Relaxed structures from a DFT study of the reaction O-H* + Si2Cl6 → O-Si(SiCl3)Cl2* + HCl (first ligand exchange; SiCl3 = trichlorosilyl) on hydroxylated wurtzite ZnO(10-10), with 3.0 terminal OH, 3.0 bridging OH and 3.0 H2O per nm²

They can include metastable forms and reference structures, such as a clean host or a free molecule. Learned potentials proposed many of the starting structures, and made any amorphous part.

A slab (Cl6H32O80Si2Zn64), relaxed in r2SCAN+rVV10 with the first 88 atoms held:
184
Lattice="12.9027 0 0 0 10.3924 0 0 0 32.5" pbc="T T F"
H 1.854 4.167 6.003
H 8.318 4.17 6.008
H 1.847 9.373 6
H 8.319 9.37 6.008
H 6.069 4.037 6.57
H 12.515 4.037 6.569
H 6.075 9.238 6.571
H 12.517 9.236 6.568
O 1.286 4.003 6.761
O 5.088 4.026 6.765
O 7.744 4.007 6.762
O 11.533 4.026 6.764
O 1.282 9.206 6.76
O 5.092 9.226 6.764
O 7.747 9.205 6.763
O 11.533 9.224 6.76
H 4.942 3.122 7.176
H 11.389 3.121 7.174
H 4.946 8.321 7.171
H 11.388 8.32 7.169
H 1.544 2.453 7.562
H 7.999 2.456 7.565
H 1.546 7.647 7.561
H 8.002 7.651 7.565
O 4.84 1.925 8.349
O 11.291 1.925 8.347
Zn 1.596 5.087 8.326
Zn 8.048 5.091 8.327
O 4.841 7.121 8.347
O 11.292 7.121 8.347
Zn 1.595 10.286 8.326
Zn 8.048 10.287 8.33
Zn 4.858 0.016 8.388
Zn 11.307 0.016 8.384
O 1.598 1.899 8.387
O 8.049 1.902 8.389
Zn 4.857 5.212 8.388
Zn 11.308 5.212 8.388
O 1.599 7.095 8.386
O 8.051 7.097 8.39
Zn 3.285 2.573 9.286
Zn 6.37 2.577 9.334
Zn 9.738 2.574 9.289
Zn 12.822 2.575 9.333
O 3.223 4.545 9.29
O 9.675 4.546 9.292
Zn 3.287 7.769 9.285
Zn 6.372 7.772 9.333
Zn 9.739 7.77 9.288
Zn 12.823 7.772 9.332
O 3.223 9.742 9.289
O 9.676 9.742 9.292
O 0.008 4.541 9.365
O 6.46 4.542 9.366
O 0.007 9.737 9.365
O 6.46 9.737 9.367
O 3.217 1.942 11.145
O 9.669 1.943 11.146
O 3.217 7.139 11.144
O 9.669 7.139 11.147
O 0 1.941 11.18
O 6.451 1.942 11.181
Zn 0.002 5.164 11.217
Zn 3.221 5.161 11.169
Zn 6.453 5.164 11.218
Zn 9.673 5.161 11.171
O 0 7.138 11.18
O 6.451 7.138 11.181
Zn 0.001 10.359 11.217
Zn 3.221 10.357 11.169
Zn 6.452 10.36 11.218
Zn 9.673 10.357 11.171
Zn 1.617 2.58 12.08
Zn 4.825 2.575 12.082
Zn 8.068 2.58 12.08
Zn 11.278 2.576 12.082
O 1.624 4.546 12.136
O 4.824 4.545 12.131
O 8.075 4.546 12.136
O 11.277 4.545 12.132
Zn 1.617 7.776 12.079
Zn 4.826 7.771 12.081
Zn 8.068 7.777 12.08
Zn 11.279 7.772 12.082
O 1.623 9.742 12.136
O 4.824 9.74 12.131
O 8.075 9.743 12.136
O 11.276 9.74 12.132
O 8.044 7.154 13.938
Zn 8.058 0 13.984
O 1.611 1.964 13.955
O 4.83 1.959 13.955
O 8.046 1.965 13.95
O 11.294 1.96 13.953
Zn 1.622 5.192 13.991
Zn 4.824 5.184 13.991
Zn 8.052 5.188 13.983
Zn 11.294 5.183 13.98
O 1.626 7.162 13.964
O 4.818 7.158 13.973
O 11.297 7.154 13.95
Zn 1.624 10.383 13.993
Zn 4.824 10.375 13.988
Zn 11.292 10.382 13.982
Zn 9.66 7.788 14.846
Zn 0 2.578 14.905
Zn 3.22 2.606 14.887
Zn 6.442 2.57 14.914
Zn 9.667 2.576 14.875
O 6.445 4.547 14.908
O 9.67 4.547 14.878
O 0.01 4.555 14.913
Zn 0.007 7.781 14.887
Zn 6.448 7.789 14.892
O 3.221 9.728 14.926
O 0.005 9.756 14.914
O 6.451 9.765 14.914
O 9.67 9.757 14.896
O 3.215 4.586 14.968
Zn 3.219 7.754 14.959
Zn 9.738 0.005 16.746
O 3.231 1.971 16.725
O 9.656 1.966 16.724
Zn 9.731 5.179 16.716
O 9.649 7.14 16.679
O 6.468 7.156 16.744
Zn 3.321 0.008 16.762
Zn 12.816 0.006 16.769
O 6.449 1.97 16.792
O 12.882 1.972 16.781
Zn 3.289 5.179 16.845
Zn 6.4 5.187 16.754
Zn 12.838 5.182 16.763
O 0.014 7.151 16.757
Zn 6.401 10.389 16.777
O 3.191 7.153 16.873
Zn 11.246 7.833 17.598
Zn 4.827 2.626 17.736
Zn 11.262 2.628 17.719
O 1.59 4.478 17.727
O 4.866 4.543 17.747
O 8.071 4.516 17.687
O 11.275 4.539 17.691
Zn 4.866 7.831 17.734
O 4.857 9.729 17.713
O 8.072 9.696 17.688
O 11.276 9.728 17.704
O 1.609 9.775 17.667
Zn 1.616 2.445 17.75
Zn 8.069 2.509 17.772
Zn 8.072 7.682 17.756
Zn 1.583 7.799 17.765
H 8.155 5.081 18.502
H 8.119 10.247 18.515
H 1.662 10.291 18.521
H 1.47 4.703 18.67
H 11.183 5.661 18.766
H 4.748 0.51 18.914
H 11.179 0.539 18.933
H 5.1 5.649 18.887
O 5.341 6.571 19.245
O 11.116 6.585 19.205
O 1.956 1.414 19.324
O 4.594 1.414 19.317
O 8.374 1.412 19.32
O 11.021 1.444 19.321
O 8.518 6.628 19.304
H 3.607 1.422 19.512
H 10.037 1.449 19.517
H 10.152 6.645 19.498
H 12.79 6.813 19.511
O 0.833 7.105 19.51
H 7.918 6.729 20.048
H 1.46 1.647 20.114
H 7.817 1.573 20.088
H 4.875 6.736 20.076
Cl 3.043 8.347 20.396
Cl 0.555 4.693 20.818
Cl 3.978 3.997 20.948
Si 1.578 6.754 20.993
Si 3.211 5.492 22.141
Cl 0.464 7.67 22.442
Cl 4.854 6.59 22.727
Cl 2.431 4.658 23.822

A slab (Cl6H32O80Si2Zn64), relaxed in r2SCAN+rVV10 with the first 88 atoms held:
184
Lattice="12.9027 0 0 0 10.3924 0 0 0 32.5" pbc="T T F"
H 1.854 4.167 6.003
H 8.318 4.17 6.008
H 1.847 9.373 6
H 8.319 9.37 6.008
H 6.069 4.037 6.57
H 12.515 4.037 6.569
H 6.075 9.238 6.571
H 12.517 9.236 6.568
O 1.286 4.003 6.761
O 5.088 4.026 6.765
O 7.744 4.007 6.762
O 11.533 4.026 6.764
O 1.282 9.206 6.76
O 5.092 9.226 6.764
O 7.747 9.205 6.763
O 11.533 9.224 6.76
H 4.942 3.122 7.176
H 11.389 3.121 7.174
H 4.946 8.321 7.171
H 11.388 8.32 7.169
H 1.544 2.453 7.562
H 7.999 2.456 7.565
H 1.546 7.647 7.561
H 8.002 7.651 7.565
O 4.84 1.925 8.349
O 11.291 1.925 8.347
Zn 1.596 5.087 8.326
Zn 8.048 5.091 8.327
O 4.841 7.121 8.347
O 11.292 7.121 8.347
Zn 1.595 10.286 8.326
Zn 8.048 10.287 8.33
Zn 4.858 0.016 8.388
Zn 11.307 0.016 8.384
O 1.598 1.899 8.387
O 8.049 1.902 8.389
Zn 4.857 5.212 8.388
Zn 11.308 5.212 8.388
O 1.599 7.095 8.386
O 8.051 7.097 8.39
Zn 3.285 2.573 9.286
Zn 6.37 2.577 9.334
Zn 9.738 2.574 9.289
Zn 12.822 2.575 9.333
O 3.223 4.545 9.29
O 9.675 4.546 9.292
Zn 3.287 7.769 9.285
Zn 6.372 7.772 9.333
Zn 9.739 7.77 9.288
Zn 12.823 7.772 9.332
O 3.223 9.742 9.289
O 9.676 9.742 9.292
O 0.008 4.541 9.365
O 6.46 4.542 9.366
O 0.007 9.737 9.365
O 6.46 9.737 9.367
O 3.217 1.942 11.145
O 9.669 1.943 11.146
O 3.217 7.139 11.144
O 9.669 7.139 11.147
O 0 1.941 11.18
O 6.451 1.942 11.181
Zn 0.002 5.164 11.217
Zn 3.221 5.161 11.169
Zn 6.453 5.164 11.218
Zn 9.673 5.161 11.171
O 0 7.138 11.18
O 6.451 7.138 11.181
Zn 0.001 10.359 11.217
Zn 3.221 10.357 11.169
Zn 6.452 10.36 11.218
Zn 9.673 10.357 11.171
Zn 1.617 2.58 12.08
Zn 4.825 2.575 12.082
Zn 8.068 2.58 12.08
Zn 11.278 2.576 12.082
O 1.624 4.546 12.136
O 4.824 4.545 12.131
O 8.075 4.546 12.136
O 11.277 4.545 12.132
Zn 1.617 7.776 12.079
Zn 4.826 7.771 12.081
Zn 8.068 7.777 12.08
Zn 11.279 7.772 12.082
O 1.623 9.742 12.136
O 4.824 9.74 12.131
O 8.075 9.743 12.136
O 11.276 9.74 12.132
O 8.052 1.963 13.947
O 8.035 7.157 13.937
Zn 8.058 -0.001 13.984
O 1.607 1.963 13.954
O 4.83 1.957 13.954
O 11.3 1.959 13.954
Zn 1.615 5.19 13.992
Zn 4.827 5.188 13.985
Zn 8.064 5.191 13.979
Zn 11.302 5.183 13.983
O 1.622 7.161 13.967
O 4.809 7.162 13.977
O 11.297 7.156 13.952
Zn 1.624 10.383 13.994
Zn 4.82 10.374 13.989
Zn 11.299 10.381 13.985
Zn 9.655 7.791 14.834
Zn 0.002 2.579 14.914
Zn 3.218 2.602 14.885
Zn 6.445 2.569 14.903
Zn 9.671 2.579 14.869
O 6.454 4.546 14.888
O 9.676 4.55 14.88
O 0.009 4.558 14.932
O 3.219 4.582 14.945
Zn 0.006 7.78 14.894
Zn 6.438 7.792 14.893
O 3.218 9.729 14.933
O 0.01 9.755 14.925
O 6.449 9.765 14.913
O 9.673 9.759 14.895
Zn 3.21 7.757 14.969
Zn 9.739 0.02 16.741
O 3.224 1.956 16.72
O 9.658 1.978 16.721
Zn 6.422 5.195 16.726
Zn 9.74 5.173 16.722
O 9.621 7.134 16.665
O 6.449 7.164 16.75
Zn 12.838 0.002 16.785
O 6.457 1.963 16.778
O 12.89 1.97 16.79
Zn 3.294 5.188 16.813
Zn 12.838 5.178 16.794
O 12.892 7.151 16.768
Zn 3.311 10.386 16.778
Zn 6.393 10.385 16.778
O 3.171 7.164 16.889
Zn 11.208 7.853 17.557
Zn 4.832 2.635 17.691
Zn 11.263 2.628 17.716
O 1.607 4.486 17.699
O 4.88 4.542 17.688
O 8.072 4.518 17.682
O 11.272 4.543 17.722
Zn 8.057 7.697 17.746
O 1.616 9.734 17.712
O 4.854 9.731 17.729
O 8.074 9.704 17.682
O 11.276 9.74 17.695
Zn 1.624 2.469 17.756
Zn 8.066 2.513 17.77
Zn 1.553 7.745 17.796
Zn 4.86 7.828 17.763
H 8.139 5.087 18.497
H 1.666 10.288 18.543
H 8.121 10.254 18.51
H 1.721 4.793 18.63
H 5.094 5.633 18.781
H 11.147 5.718 18.795
H 4.77 0.581 18.94
H 11.189 0.548 18.96
O 11.041 6.645 19.202
O 1.962 1.417 19.32
O 8.373 1.414 19.315
O 4.613 1.489 19.319
O 11.021 1.457 19.33
O 5.219 6.53 19.259
O 8.459 6.632 19.297
H 3.628 1.489 19.52
H 10.037 1.455 19.521
H 10.067 6.695 19.477
H 12.617 7.164 19.476
O 0.703 7.158 19.565
H 4.526 6.497 19.943
H 7.859 6.748 20.04
H 1.443 1.599 20.109
H 7.818 1.572 20.083
Cl 2.656 5.362 20.435
Cl 3.671 9.042 20.612
Si 0.984 7.024 21.231
Cl 12.557 8.646 21.696
Cl 12.871 5.501 22.147
Si 2.841 8.038 22.228
Cl 4.28 6.83 23.019
Cl 2.41 9.424 23.65

A slab (Cl6H32O80Si2Zn64), relaxed in r2SCAN+rVV10 with the first 88 atoms held:
184
Lattice="12.9027 0 0 0 10.3924 0 0 0 32.5" pbc="T T F"
H 1.854 4.167 6.003
H 8.318 4.17 6.008
H 1.847 9.373 6
H 8.319 9.37 6.008
H 6.069 4.037 6.57
H 12.515 4.037 6.569
H 6.075 9.238 6.571
H 12.517 9.236 6.568
O 1.286 4.003 6.761
O 5.088 4.026 6.765
O 7.744 4.007 6.762
O 11.533 4.026 6.764
O 1.282 9.206 6.76
O 5.092 9.226 6.764
O 7.747 9.205 6.763
O 11.533 9.224 6.76
H 4.942 3.122 7.176
H 11.389 3.121 7.174
H 4.946 8.321 7.171
H 11.388 8.32 7.169
H 1.544 2.453 7.562
H 7.999 2.456 7.565
H 1.546 7.647 7.561
H 8.002 7.651 7.565
O 4.84 1.925 8.349
O 11.291 1.925 8.347
Zn 1.596 5.087 8.326
Zn 8.048 5.091 8.327
O 4.841 7.121 8.347
O 11.292 7.121 8.347
Zn 1.595 10.286 8.326
Zn 8.048 10.287 8.33
Zn 4.858 0.016 8.388
Zn 11.307 0.016 8.384
O 1.598 1.899 8.387
O 8.049 1.902 8.389
Zn 4.857 5.212 8.388
Zn 11.308 5.212 8.388
O 1.599 7.095 8.386
O 8.051 7.097 8.39
Zn 3.285 2.573 9.286
Zn 6.37 2.577 9.334
Zn 9.738 2.574 9.289
Zn 12.822 2.575 9.333
O 3.223 4.545 9.29
O 9.675 4.546 9.292
Zn 3.287 7.769 9.285
Zn 6.372 7.772 9.333
Zn 9.739 7.77 9.288
Zn 12.823 7.772 9.332
O 3.223 9.742 9.289
O 9.676 9.742 9.292
O 0.008 4.541 9.365
O 6.46 4.542 9.366
O 0.007 9.737 9.365
O 6.46 9.737 9.367
O 3.217 1.942 11.145
O 9.669 1.943 11.146
O 3.217 7.139 11.144
O 9.669 7.139 11.147
O 0 1.941 11.18
O 6.451 1.942 11.181
Zn 0.002 5.164 11.217
Zn 3.221 5.161 11.169
Zn 6.453 5.164 11.218
Zn 9.673 5.161 11.171
O 0 7.138 11.18
O 6.451 7.138 11.181
Zn 0.001 10.359 11.217
Zn 3.221 10.357 11.169
Zn 6.452 10.36 11.218
Zn 9.673 10.357 11.171
Zn 1.617 2.58 12.08
Zn 4.825 2.575 12.082
Zn 8.068 2.58 12.08
Zn 11.278 2.576 12.082
O 1.624 4.546 12.136
O 4.824 4.545 12.131
O 8.075 4.546 12.136
O 11.277 4.545 12.132
Zn 1.617 7.776 12.079
Zn 4.826 7.771 12.081
Zn 8.068 7.777 12.08
Zn 11.279 7.772 12.082
O 1.623 9.742 12.136
O 4.824 9.74 12.131
O 8.075 9.743 12.136
O 11.276 9.74 12.132
O 8.063 7.16 13.945
O 1.599 1.962 13.954
O 4.842 1.958 13.957
O 8.048 1.961 13.955
O 11.284 1.955 13.952
Zn 1.6 5.191 13.986
Zn 4.839 5.184 13.983
Zn 8.072 5.191 13.984
Zn 11.289 5.184 13.984
O 1.596 7.16 13.954
O 4.836 7.16 13.96
O 11.298 7.156 13.957
Zn 1.607 10.384 13.992
Zn 4.838 10.38 13.986
Zn 8.063 10.387 13.992
Zn 11.292 10.375 13.988
Zn 3.219 2.584 14.874
Zn 6.449 2.566 14.924
Zn 9.666 2.581 14.885
Zn 12.89 2.584 14.9
O 6.46 4.541 14.893
O -0.001 4.561 14.93
O 3.215 4.556 14.894
O 9.675 4.554 14.909
Zn 3.208 7.783 14.879
Zn 6.461 7.799 14.878
Zn 9.677 7.778 14.887
Zn 12.899 7.771 14.93
O 0.003 9.747 14.927
O 3.222 9.754 14.913
O 6.451 9.775 14.945
O 9.671 9.751 14.909
O 3.23 1.951 16.727
O 9.647 1.951 16.729
Zn 3.273 5.2 16.737
Zn 6.428 5.189 16.734
O 3.182 7.164 16.741
O 6.488 7.159 16.733
O 9.674 7.154 16.73
Zn 6.397 0.003 16.816
O 12.87 1.94 16.761
O 6.435 1.97 16.823
Zn 9.759 5.19 16.759
Zn 12.815 5.2 16.79
O 0.006 7.167 16.812
Zn 3.297 10.388 16.761
Zn 9.753 10.38 16.76
Zn 12.826 10.361 16.792
O 1.61 4.476 17.648
Zn 4.845 7.752 17.623
Zn 1.591 2.471 17.697
Zn 11.26 2.624 17.701
Zn 4.811 2.664 17.689
O 8.073 4.511 17.689
O 11.285 4.528 17.736
O 4.848 4.587 17.652
Zn 11.271 7.813 17.746
O 1.624 9.723 17.697
O 4.838 9.686 17.714
O 8.07 9.706 17.71
O 11.281 9.722 17.74
Zn 8.077 2.516 17.786
Zn 1.618 7.722 17.808
Zn 8.079 7.7 17.758
H 1.629 4.901 18.532
H 8.105 5.092 18.504
H 1.679 10.224 18.548
H 8.131 10.255 18.538
H 4.877 5.651 18.792
H 11.205 0.533 18.923
H 11.155 5.745 18.99
H 4.415 9.665 19.022
O 4.931 6.566 19.249
O 8.394 1.414 19.333
O 11.056 1.441 19.319
O 1.888 1.501 19.323
O 8.317 6.586 19.306
O 10.963 6.651 19.352
H 10.076 1.448 19.518
H 9.978 6.64 19.527
H 3.329 1.861 19.597
O 4.304 2.203 19.554
Cl 1.721 6.686 19.785
H 4.118 6.66 19.775
O 3.89 9.452 19.934
H 7.69 6.719 20.022
H 7.887 1.574 20.133
H 1.29 1.684 20.054
H 4.85 1.663 20.139
Si 4.206 9.518 21.481
Cl 5.839 0.379 21.837
Cl 0.64 9.77 21.764
Cl 4.695 7.715 22.319
Cl 2.428 2.038 22.623
Si 2.372 10.383 22.65
Cl 2.389 9.771 24.59

A slab (Cl6H32O80Si2Zn64), relaxed in r2SCAN+rVV10 with the first 88 atoms held:
184
Lattice="12.9027 0 0 0 10.3924 0 0 0 32.5" pbc="T T F"
H 1.854 4.167 6.003
H 8.318 4.17 6.008
H 1.847 9.373 6
H 8.319 9.37 6.009
H 6.069 4.037 6.57
H 12.515 4.037 6.569
H 6.075 9.238 6.571
H 12.516 9.236 6.568
O 1.286 4.004 6.761
O 5.088 4.026 6.765
O 7.744 4.007 6.762
O 11.533 4.026 6.764
O 1.282 9.206 6.76
O 5.092 9.226 6.764
O 7.748 9.205 6.763
O 11.533 9.224 6.76
H 4.942 3.122 7.176
H 11.389 3.121 7.174
H 4.946 8.321 7.171
H 11.388 8.32 7.169
H 1.544 2.453 7.562
H 7.999 2.456 7.565
H 1.546 7.647 7.561
H 8.002 7.651 7.565
O 4.84 1.925 8.349
O 11.291 1.925 8.347
Zn 1.596 5.087 8.326
Zn 8.048 5.091 8.327
O 4.842 7.121 8.347
O 11.292 7.121 8.347
Zn 1.596 10.286 8.326
Zn 8.048 10.287 8.33
Zn 4.858 0.016 8.388
Zn 11.308 0.016 8.384
O 1.598 1.9 8.387
O 8.049 1.902 8.39
Zn 4.858 5.212 8.388
Zn 11.308 5.212 8.388
O 1.599 7.095 8.386
O 8.051 7.097 8.39
Zn 3.285 2.573 9.286
Zn 6.37 2.577 9.334
Zn 9.738 2.574 9.288
Zn 12.822 2.575 9.333
O 3.223 4.545 9.29
O 9.675 4.546 9.292
Zn 3.287 7.769 9.285
Zn 6.372 7.772 9.333
Zn 9.739 7.77 9.288
Zn 12.823 7.772 9.332
O 3.223 9.742 9.289
O 9.676 9.742 9.292
O 0.008 4.541 9.365
O 6.46 4.542 9.366
O 0.007 9.737 9.365
O 6.46 9.737 9.367
O 3.217 1.942 11.145
O 9.669 1.943 11.146
O 3.217 7.139 11.144
O 9.669 7.139 11.147
O 0 1.941 11.18
O 6.451 1.942 11.182
Zn 0.002 5.164 11.217
Zn 3.221 5.161 11.169
Zn 6.453 5.164 11.218
Zn 9.673 5.161 11.171
O 0 7.138 11.18
O 6.451 7.138 11.181
Zn 0.001 10.359 11.217
Zn 3.221 10.357 11.169
Zn 6.452 10.36 11.218
Zn 9.673 10.357 11.171
Zn 1.617 2.58 12.08
Zn 4.825 2.576 12.082
Zn 8.068 2.58 12.08
Zn 11.278 2.576 12.082
O 1.624 4.546 12.136
O 4.824 4.545 12.131
O 8.075 4.546 12.136
O 11.277 4.545 12.132
Zn 1.617 7.776 12.079
Zn 4.826 7.771 12.081
Zn 8.068 7.777 12.08
Zn 11.279 7.772 12.082
O 1.624 9.742 12.136
O 4.824 9.74 12.131
O 8.075 9.743 12.136
O 11.276 9.74 12.132
O 1.604 7.159 13.949
O 11.289 7.153 13.95
O 1.602 1.963 13.953
O 4.846 1.96 13.958
O 8.043 1.964 13.955
O 11.291 1.96 13.956
Zn 1.611 5.19 13.987
Zn 4.846 5.185 13.984
Zn 8.054 5.189 13.992
Zn 11.287 5.181 13.983
O 4.849 7.158 13.959
O 8.041 7.159 13.955
Zn 1.612 10.387 13.988
Zn 4.845 10.379 13.985
Zn 8.054 10.387 13.99
Zn 11.289 10.382 13.982
Zn 3.221 2.582 14.879
Zn 6.447 2.583 14.926
Zn 9.665 2.582 14.877
Zn 12.901 2.578 14.911
O 0.002 4.554 14.912
O 3.225 4.555 14.899
O 6.45 4.562 14.943
O 9.669 4.554 14.901
Zn 3.222 7.782 14.873
Zn 6.449 7.774 14.935
Zn 9.666 7.78 14.869
Zn 12.898 7.779 14.894
O 0.002 9.755 14.919
O 3.223 9.755 14.905
O 6.452 9.753 14.938
O 9.67 9.752 14.899
Zn 3.305 0.004 16.749
O 3.22 1.967 16.731
O 9.658 1.955 16.725
Zn 3.295 5.187 16.741
Zn 9.754 5.19 16.747
O 3.213 7.155 16.721
O 9.667 7.155 16.714
Zn 9.75 10.383 16.745
O 6.44 1.97 16.806
O 12.898 1.96 16.787
Zn 6.382 5.189 16.807
Zn 12.833 5.183 16.768
O 6.443 7.165 16.824
O 12.894 7.155 16.762
Zn 6.383 10.387 16.798
Zn 12.831 10.384 16.777
Zn 4.815 2.645 17.724
Zn 11.266 2.627 17.695
O 1.614 4.499 17.668
O 8.072 4.509 17.692
O 11.289 4.534 17.72
Zn 1.605 7.718 17.719
Zn 4.804 7.836 17.713
Zn 11.274 7.826 17.687
O 1.618 9.716 17.684
O 4.828 9.742 17.74
O 8.073 9.709 17.694
O 11.285 9.735 17.727
Zn 1.619 2.5 17.76
Zn 8.074 2.507 17.768
O 4.821 4.558 17.757
Zn 8.087 7.703 17.768
H 1.643 5.064 18.488
H 8.158 5.076 18.509
H 1.667 10.267 18.512
H 8.128 10.273 18.513
H 4.733 0.546 18.93
H 11.185 0.536 18.906
H 4.656 5.73 18.916
H 11.251 5.739 18.899
O 1.925 1.416 19.326
O 8.377 1.41 19.325
O 11.04 1.439 19.318
O 4.587 1.45 19.339
O 1.859 6.581 19.258
O 4.445 6.63 19.328
O 8.492 6.585 19.287
O 11.109 6.642 19.31
H 3.43 6.621 19.421
H 10.06 1.449 19.518
H 3.605 1.458 19.534
H 10.119 6.642 19.493
H 1.341 6.764 20.046
H 1.355 1.583 20.081
H 7.801 1.559 20.079
H 7.955 6.726 20.072
Cl 6.549 8.836 20.691
Cl 6.345 4.88 21.147
Cl 3.25 8.979 21.083
Si 4.983 8.252 21.872
Cl 3.12 5.124 21.966
Si 4.973 5.917 22.248
Cl 5.233 9.162 23.68
Cl 5.471 5.631 24.206

A slab (Cl5H31O80Si2Zn64), relaxed in r2SCAN+rVV10 with the first 88 atoms held:
182
Lattice="12.9027 0 0 0 10.3924 0 0 0 32.5" pbc="T T F"
H 1.854 4.167 6.003
H 8.318 4.17 6.008
H 1.847 9.373 6
H 8.319 9.37 6.008
H 6.069 4.037 6.57
H 12.515 4.037 6.569
H 6.075 9.238 6.571
H 12.517 9.236 6.568
O 1.286 4.003 6.761
O 5.088 4.026 6.765
O 7.744 4.007 6.762
O 11.533 4.026 6.764
O 1.282 9.206 6.76
O 5.092 9.226 6.764
O 7.747 9.205 6.763
O 11.533 9.224 6.76
H 4.942 3.122 7.176
H 11.389 3.121 7.174
H 4.946 8.321 7.171
H 11.388 8.32 7.169
H 1.544 2.453 7.562
H 7.999 2.456 7.565
H 1.546 7.647 7.561
H 8.002 7.651 7.565
O 4.84 1.925 8.349
O 11.291 1.925 8.347
Zn 1.596 5.087 8.326
Zn 8.048 5.091 8.327
O 4.841 7.121 8.347
O 11.292 7.121 8.347
Zn 1.595 10.286 8.326
Zn 8.048 10.287 8.33
Zn 4.858 0.016 8.388
Zn 11.307 0.016 8.384
O 1.598 1.899 8.387
O 8.049 1.902 8.389
Zn 4.857 5.212 8.388
Zn 11.308 5.212 8.388
O 1.599 7.095 8.386
O 8.051 7.097 8.39
Zn 3.285 2.573 9.286
Zn 6.37 2.577 9.334
Zn 9.738 2.574 9.289
Zn 12.822 2.575 9.333
O 3.223 4.545 9.29
O 9.675 4.546 9.292
Zn 3.287 7.769 9.285
Zn 6.372 7.772 9.333
Zn 9.739 7.77 9.288
Zn 12.823 7.772 9.332
O 3.223 9.742 9.289
O 9.676 9.742 9.292
O 0.008 4.541 9.365
O 6.46 4.542 9.366
O 0.007 9.737 9.365
O 6.46 9.737 9.367
O 3.217 1.942 11.145
O 9.669 1.943 11.146
O 3.217 7.139 11.144
O 9.669 7.139 11.147
O 0 1.941 11.18
O 6.451 1.942 11.181
Zn 0.002 5.164 11.217
Zn 3.221 5.161 11.169
Zn 6.453 5.164 11.218
Zn 9.673 5.161 11.171
O 0 7.138 11.18
O 6.451 7.138 11.181
Zn 0.001 10.359 11.217
Zn 3.221 10.357 11.169
Zn 6.452 10.36 11.218
Zn 9.673 10.357 11.171
Zn 1.617 2.58 12.08
Zn 4.825 2.575 12.082
Zn 8.068 2.58 12.08
Zn 11.278 2.576 12.082
O 1.624 4.546 12.136
O 4.824 4.545 12.131
O 8.075 4.546 12.136
O 11.277 4.545 12.132
Zn 1.617 7.776 12.079
Zn 4.826 7.771 12.081
Zn 8.068 7.777 12.08
Zn 11.279 7.772 12.082
O 1.623 9.742 12.136
O 4.824 9.74 12.131
O 8.075 9.743 12.136
O 11.276 9.74 12.132
O 1.603 1.963 13.953
O 4.839 1.962 13.957
O 8.046 1.963 13.952
O 11.293 1.959 13.956
Zn 1.611 5.192 13.988
Zn 4.838 5.186 13.984
Zn 8.053 5.19 13.988
Zn 11.289 5.179 13.983
O 1.608 7.161 13.956
O 4.843 7.159 13.96
O 8.052 7.158 13.95
O 11.29 7.151 13.95
Zn 1.616 10.386 13.99
Zn 4.841 10.381 13.984
Zn 8.059 10.388 13.988
Zn 11.291 10.38 13.984
Zn 3.217 2.592 14.88
Zn 6.448 2.578 14.918
Zn 9.667 2.579 14.879
Zn 12.901 2.573 14.916
O 0.005 4.55 14.915
O 3.222 4.567 14.919
O 6.447 4.556 14.929
O 9.667 4.551 14.893
Zn 3.223 7.779 14.889
Zn 6.456 7.783 14.911
Zn 9.67 7.777 14.88
Zn 12.895 7.781 14.896
O 9.67 9.749 14.897
O 0.005 9.756 14.92
O 3.226 9.751 14.912
O 6.453 9.76 14.931
O 3.216 1.981 16.731
O 9.655 1.95 16.723
Zn 9.736 5.189 16.736
O 9.67 7.152 16.725
Zn 9.744 10.377 16.746
Zn 3.313 0.018 16.753
Zn 6.392 0.002 16.792
O 6.443 1.976 16.8
O 12.895 1.958 16.793
Zn 3.294 5.187 16.77
Zn 6.39 5.187 16.784
Zn 12.822 5.181 16.768
O 12.893 7.149 16.762
O 3.227 7.155 16.754
O 6.463 7.158 16.781
Zn 12.829 10.379 16.784
Zn 4.819 2.643 17.718
Zn 11.26 2.614 17.709
O 1.608 4.503 17.688
O 8.066 4.512 17.694
O 11.272 4.522 17.697
Zn 1.609 7.726 17.698
Zn 4.841 7.846 17.683
Zn 11.279 7.813 17.717
O 1.631 9.721 17.668
O 4.839 9.747 17.737
O 8.068 9.702 17.697
O 11.279 9.719 17.712
Zn 1.611 2.487 17.774
Zn 8.076 2.509 17.771
O 4.834 4.562 17.761
Zn 8.084 7.695 17.772
H 1.588 4.995 18.536
H 8.132 5.08 18.513
H 1.671 10.248 18.512
H 8.122 10.261 18.52
H 11.182 0.507 18.9
H 4.747 0.56 18.936
H 4.841 5.694 18.862
H 11.194 5.67 18.85
O 1.958 1.41 19.323
O 8.379 1.41 19.322
O 11.036 1.412 19.311
O 4.59 1.463 19.336
O 4.906 6.616 19.301
O 8.415 6.595 19.318
O 11.081 6.57 19.295
O 1.598 6.709 19.345
H 10.056 1.426 19.515
H 3.601 1.462 19.521
H 10.109 6.598 19.529
H 4.166 6.708 19.919
H 1.406 1.555 20.097
H 7.822 1.573 20.088
H 7.827 6.73 20.065
Cl 0.082 8.959 20.738
Cl 12.67 3.91 20.765
Si 1.173 7.212 20.785
Cl 2.887 7.651 21.874
Si 12.9 5.559 21.976
Cl 11.066 6.155 22.632
Cl 1.075 4.949 23.6
